Simulation summary

crystal  space group  system  functional  result
Ti<sub>2</sub>NbRuN<sub>4</sub>  P-6m2, hexagonal  -  HSE06 hybrid DFT  D(E) averaged from about 0.2 eV below to about 0.2 eV above E<sub>F</sub> 0.349 states/eV per atom
monoclinic vanadium ditelluride  -  [100], [010] shear strain component = +1.8%  r²SCAN+D3(BJ)  D(E) averaged from about 0.2 eV below to about 0.2 eV above E<sub>F</sub> 0.505 states/eV per atom; strain energy per atom 0.801 meV/atom; shear stress 0.587 GPa
Al5N3PAs  R3m  -  DFT-LDA  D(E) averaged from about 0.2 eV below to about 0.2 eV above E<sub>F</sub> 0.132 states/eV per atom
Y<sub>3</sub>SiN  Cmcm, orthorhombic  (001) biaxial strain, ε = -1%  r2SCAN meta-GGA  D(E) averaged from about 0.2 eV below to about 0.2 eV above E<sub>F</sub> 0.817 states/eV per atom; strain energy per atom 2.328 meV/atom; average in-plane stress (σ<sub>xx</sub> + σ<sub>yy</sub>)/2 (tensile > 0) -1.734 GPa